| Crystal | Symmetry | Case | Theory | Result | expt. |
|---|---|---|---|---|---|
| BaNa₂S₄Sn | I-42m | (310) slab | r2SCAN | surface energy 0.48 J/m2 | - |
| AlCuSTe | I2₁2₁2₁ | (102) slab | r2SCAN+rVV10 | surface energy 0.57 J/m2 | - |
| CaO₁₁Ti₅ | Pnma | - | r2SCAN+U | energy of formation -3.35 eV/atom | - |
| tetragonal perovskite barium titanium oxide | - | - | r2SCAN | density 5.97 g/cm³; energy above competing phases -39 meV/atom; cohesive energy 6.46 eV/atom | density 5.9988 g/cm³ (tetragonal, single crystal, 298 K) |